Compound  Symmetry  Case  Method  Result
ScAsS  Pnma  -  r²SCANh  volume 19.7 Å³ per atom
Al2Rh3Ti  Cmme  -  r²SCAN  rigidity modulus 94 GPa; Young modulus 246 GPa
KHfO5As  Pna2_1  -  r²SCAN  bulk modulus B_0 64 GPa
ZrNa2Ge2O7  P-1  -  r²SCAN+rVV10  D_calc 4.11 g cm⁻³; E_compound − E_competing phases 10 meV per atom; cohesive energy 5.44 eV per atom
Pb2BaNa2TeSe3  R3m  -  HSE06 with spin-orbit coupling  HSE06 direct–fundamental gap difference including SOC 0.04 eV; HSE06 band gap reduction due to spin-orbit coupling 0.48 eV
CsK2Ag2H4I4F5  P-42m  -  r²SCAN  formation energy -1.57 eV per atom
MoLaN3  C2/c  -  r²SCAN  formation energy -1.10 eV per atom
VRhO4  Cmcm  element: Li  the filling of voids (r²SCAN)  lithium uptake in atoms per formula unit 1
Ba2GeN2  P42/mbc  neutral N vacancy  r²SCAN  change in total cell magnetization due to one vacancy 0.00 μB
Ga2Sr2O5  P2_1/c  -  HSE06  calculated bandgap 4.53 eV
AlSiCN  Pmn2_1  -  r²SCAN  high-frequency dielectric constant ε_∞ (r2SCAN) 5.33
Th2CsAs3  P-3m1  -  DD-RSH-CAM with spin-orbit coupling  calculated bandgap 0.99 eV
AlCuSiTe4  I-4  -  r²SCAN+rVV10  rigidity modulus 25 GPa; Young modulus 63 GPa
V3Sc2Si4  Pnma  -  r²SCAN  rigidity modulus 110 GPa; Young modulus 266 GPa
LiGe2N3  Cmc2_1  -  r²SCAN  rigidity modulus 95 GPa; Young modulus 230 GPa
NiGeSi2P4  I-4  -  HSE06  total magnetic moment per atom 0.00 μB per atom